Compound, Symmetry, System, Functional, Result
K2FeGeTe4, I-42m, -, DFT (r2SCAN), unit cell dimension a 8.596 Å; unit-cell edge length c 7.121 Å
orthorhombic Pd3AuIn, Cmcm, -, DFT (r2SCAN), unit cell dimension a 4.618 Å; unit-cell parameter b 12.68 Å; unit-cell edge length c 5.725 Å; mass density 12.51 g/cm³; average nearest-neighbor distance ⟨dNN⟩ 2.761 Å; minimum interatomic distance 2.753 Å
BaTiN2, P4/nmm, "V substituting for Ti, 1 in 8", DFT (r2SCAN), unit cell dimension a 3.980 Å; unit-cell edge length c 8.012 Å; mean separation between the doped site and its nearest neighbour (NN) 1.711 Å; relative variation of the volume per atom -0.609 %
wolframite-type MgMoO4, -, "indium substituting for molybdenum, 1 in 4", hybrid DFT (HSE06), unit cell dimension a 4.694 Å; unit-cell parameter b 5.786 Å; unit-cell edge length c 5.049 Å; mean dopant-site bond length (CN = 4) 2.110 Å; relative variation of the volume per atom 5.178 %